Calculated properties

amorphous Si3N4 film surface with NH2 and NH site densities of 4.3 and 4.3 nm⁻², respectively, reaction N-H* + HfCp(NMe2)3 → N-Hf(C5H5)(NMe2)2* + HNMe2 (HfCp(NMe2)3 = (cyclopentadienyl)tris(dimethylamido)hafnium) at a full inhibitor layer of butyltrihydroxysilane (bound by Si(nBu)(OH)3 + NH2* → SiC4H11O3* + NH3; 3.4 per nm²), 1.16 nm² supercell, gas pressure 10 Pa; transition-state theory on rev-vdW-DF2//r²SCAN+rVV10 (remark: not checked against measurements; from a constrained structure, not a true saddle; its edge-sharing tetrahedra may be unusually reactive; one patch of a glass that a learned potential made; the slab has a lower form; with estimated vibrations); log10 of the forward rate constant from the adsorbed state (s⁻¹) at 250 °C: -57.4